Simulation summary

LAK + Landauer transport predicts that the hcp Ru(0001) / Sc-terminated CrB-type ScSi(010) junction (listed from the bottom up, matched at 9:4 surface cells, strained by up to 2.1%, close-packed rows parallel) (remark: the same calculation in r2SCAN missed its lab check on sharp joins of pure metals; an idealized interface; a lower structure may exist) has a specific resistance of 3.82 fΩ m², a mean electron reflection probability (incident from the lower Ru) of 89.7 %, a mean electron reflection probability (incident from the upper ScSi) of 44.8 % and a Landauer conductance per area of 0.1761 ×10¹⁵ S/m². PBEsol + spin-orbit coupling + Landauer transport predicts that the (31-41) twin boundary in hexagonal close-packed rhenium (remark: the same calculation in r2SCAN missed its lab check) has a specific resistance of 1.93 fΩ m², a mean electron reflection probability of 64.8 % and a Landauer conductance per area of 0.3362 ×10¹⁵ S/m². r2SCAN + Landauer transport predicts that the Al-terminated θ-CuAl2(110) / about 10 Å of melt-quenched TaN / Al-terminated θ-CuAl2(110) junction (the lowest in energy of 3 small samples, listed from the bottom up, close-packed rows parallel) (remark: this method missed its lab check on sharp joins of pure metals; a learned potential made the glass) has a specific resistance of 4.90 fΩ m², a mean electron reflection probability of 81.3 % and a Landauer conductance per area of 0.1660 ×10¹⁵ S/m². r2SCAN + Landauer transport gives the Σ3 (33-1)/(1 1 13) [1-10] asymmetric tilt grain boundary in rhodium, fcc phase (remark: this method missed its lab check) a specific resistance of 0.299 fΩ m², a mean electron reflection probability (incident from the (33-1) grain) of 40.0 %, a mean electron reflection probability (incident from the (1 1 13) grain) of 42.2 % and a Landauer conductance per area of 1.373 ×10¹⁵ S/m². PBEsol + Landauer transport gives the N-terminated rock-salt TaN(111)/fcc Rh(111) interface (lower crystal first, 3:4 ratio of surface cells, max. strain 0.1%, 30° between close-packed directions of adjacent crystals) (remark: the same calculation in r2SCAN missed its lab check on sharp joins of pure metals; an idealized interface; a lower structure may exist) a specific resistance of 1.78 fΩ m², a mean electron reflection probability (incident from the lower TaN) of 74.2 %, a mean electron reflection probability (incident from the upper Rh) of 80.2 % and a Landauer conductance per area of 0.4347 ×10¹⁵ S/m². r2SCAN + Landauer transport gives the bcc Mo(110) / 15.5 O atoms per nm² / hcp Ru(0001) junction (lower crystal first, 14:15 ratio of surface cells, max. strain 1.4%, 11° between close-packed directions of adjacent crystals) (remark: this method missed its lab check on sharp joins of pure metals; an idealized interface; a lower structure may exist) a specific resistance of 4.30 fΩ m², a mean electron reflection probability (incident from the lower Mo) of 83.1 %, a mean electron reflection probability (incident from the upper Ru) of 88.1 % and a Landauer conductance per area of 0.1990 ×10¹⁵ S/m². r2SCAN + Landauer transport predicts that the fcc Ir(111) / 6.9 O atoms per nm² / fcc Ir(111) junction (listed from the bottom up, close-packed rows parallel, the two leads aligned) (remark: this method missed its lab check on sharp joins of pure metals; an idealized interface) has a specific resistance of 0.347 fΩ m², a mean electron reflection probability of 39.7 % and a Landauer conductance per area of 1.143 ×10¹⁵ S/m². r2SCAN + Landauer transport predicts that the Σ77 (645)[11-2] symmetric tilt grain boundary in CsCl-type IrAl (remark: this method missed its lab check on pure metals' clean boundaries; may not be converged) has a specific resistance of 6.40 fΩ m², a mean electron reflection probability of 66.5 % and a Landauer conductance per area of 0.1038 ×10¹⁵ S/m². LAK + Landauer transport predicts that the asymmetric 48.9° grain boundary (1 -4 0)/(-10 -2 7) (Σ51) in L12 Al3Li (remark: the same calculation in r2SCAN missed its lab check on pure metals' clean boundaries; a form of nearly equal energy has another resistance) has a specific resistance of 0.944 fΩ m², a mean electron reflection probability of 46.0 % and a Landauer conductance per area of 0.4868 ×10¹⁵ S/m². LAK + Landauer transport gives the Σ83 (735)[11-2] symmetric tilt grain boundary in fluorite NiSi2 (remark: the same calculation in r2SCAN missed its lab check on pure metals' clean boundaries) a specific resistance of 3.09 fΩ m², a mean electron reflection probability of 62.4 % and a Landauer conductance per area of 0.2023 ×10¹⁵ S/m². LAK + Landauer transport gives the Mo2N (fcc metal with ordered N in half of its octahedral holes)(001) / bcc Mo(110) junction (lower crystal first, 3:8 ratio of surface cells, max. strain 2.4%, 8° between close-packed directions of adjacent crystals) (remark: the same calculation in r2SCAN missed its lab check on sharp joins of pure metals; an idealized interface; may not be converged) a specific resistance of 1.75 fΩ m², a mean electron reflection probability (incident from the lower Mo2N) of 55.8 %, a mean electron reflection probability (incident from the upper Mo) of 68.5 % and a Landauer conductance per area of 0.3557 ×10¹⁵ S/m². LAK + Landauer transport gives the antiphase boundary on (0 0 1) with displacement vector 1/2[1 -1 0] in L12 Al3Sc (remark: the same calculation in r2SCAN missed its lab check on pure metals' clean boundaries) a specific resistance of 1.71 fΩ m², a mean electron reflection probability of 49.8 % and a Landauer conductance per area of 0.2916 ×10¹⁵ S/m². PBEsol + Landauer transport gives the Σ33 (225)[1-10] symmetric tilt grain boundary in fcc Ag (remark: the same calculation in r2SCAN missed its lab check; may include another fault beside the boundary; a lower structure may exist; may depend on the cell's size; the boundary changed form in its last relaxation) a specific resistance of 0.100 fΩ m², a mean electron reflection probability of 7.99 % and a Landauer conductance per area of 0.7984 ×10¹⁵ S/m². PBEsol + Landauer transport gives the Al-rich APB on (1 0 0) with R = 1/2[1 -1 1] in CsCl-type ScAl (remark: the same calculation in r2SCAN missed its lab check on pure metals' clean boundaries; without spin, though a magnetic state lies lower) a specific resistance of 2.16 fΩ m², a mean electron reflection probability of 44.8 % and a Landauer conductance per area of 0.2077 ×10¹⁵ S/m². LAK + Landauer transport predicts that the Ru-rich antiphase boundary on (1 1 1) with displacement vector 1/2[1 -1 1] in CsCl-type RuAl (remark: the same calculation in r2SCAN missed its lab check on pure metals' clean boundaries) has a specific resistance of 3.67 fΩ m², a mean electron reflection probability of 83.6 % and a Landauer conductance per area of 0.2277 ×10¹⁵ S/m². r2SCAN + Landauer transport gives the (43-73) twin boundary in hcp Ru (remark: this method missed its lab check; a lower structure may exist) a specific resistance of 0.648 fΩ m², a mean electron reflection probability of 50.1 % and a Landauer conductance per area of 0.7723 ×10¹⁵ S/m². PBEsol + Landauer transport predicts that the (301)[010] symmetric tilt grain boundary in θ-CuAl2 (remark: the same calculation in r2SCAN missed its lab check on pure metals' clean boundaries; may include another fault beside the boundary) has a specific resistance of 0.874 fΩ m², a mean electron reflection probability of 46.1 % and a Landauer conductance per area of 0.5271 ×10¹⁵ S/m². r2SCAN + Landauer transport gives the Σ89 (994)[1-10] symmetric tilt grain boundary in bcc Mo (remark: this method missed its lab check) a specific resistance of 0.805 fΩ m², a mean electron reflection probability of 49.0 % and a Landauer conductance per area of 0.6085 ×10¹⁵ S/m². r2SCAN + Landauer transport predicts that the asymmetric 42° grain boundary (1 0 0)/(3 2 0) in δ-Ni2Si (remark: this method missed its lab check on pure metals' clean boundaries; may depend on the cell's size; a form of nearly equal energy has another resistance) has a specific resistance of 1.95 fΩ m², a mean electron reflection probability (incident from the (1 0 0) grain) of 56.8 %, a mean electron reflection probability (incident from the (3 2 0) grain) of 56.5 % and a Landauer conductance per area of 0.2910 ×10¹⁵ S/m². r2SCAN + Landauer transport gives the bcc Mo(110) / about 7 Å of melt-quenched MoO2 / bcc W(110) junction (mean of 3 small samples, listed from the bottom up, strained by up to 0.3%, close-packed rows parallel) (remark: this method missed its lab check on sharp joins of pure metals; a learned potential made the glass; the film has reacted with the leads) a specific resistance of 10.7 fΩ m². r2SCAN + Landauer transport predicts that the Σ73 (830)[001] symmetric tilt grain boundary in fcc Al (remark: this method missed its lab check) has a specific resistance of 0.350 fΩ m², a mean electron reflection probability of 33.3 % and a Landauer conductance per area of 0.9525 ×10¹⁵ S/m². PBEsol + spin-orbit coupling + Landauer transport gives C11b-WSi$_{2}$ (411) twin (remark: the same calculation in r2SCAN missed its lab check on pure metals' clean boundaries; sensitive to the cell, as the crystal has few channels; may not be converged) a specific resistance of 24.9 fΩ m², a mean electron reflection probability of 77.0 % and a Landauer conductance per area of 0.03096 ×10¹⁵ S/m². LAK + Landauer transport predicts that the CsCl-type RhAl Σ3 (44-5)/(-2-27)[1-10] asymmetric tilt boundary (remark: the same calculation in r2SCAN missed its lab check on pure metals' clean boundaries; may not be converged) has a specific resistance of 4.50 fΩ m², a mean electron reflection probability (incident from the (44-5) grain) of 64.3 %, a mean electron reflection probability (incident from the (-2-27) grain) of 66.4 % and a Landauer conductance per area of 0.1452 ×10¹⁵ S/m². r2SCAN + Landauer transport predicts that the asymmetric 21.8° grain boundary (1 -5 3)/(1 -17 5) (Σ21) in bcc W (remark: this method missed its lab check) has a specific resistance of 1.35 fΩ m², a mean electron reflection probability (incident from the (1 -5 3) grain) of 52.5 %, a mean electron reflection probability (incident from the (1 -17 5) grain) of 54.5 % and a Landauer conductance per area of 0.3967 ×10¹⁵ S/m².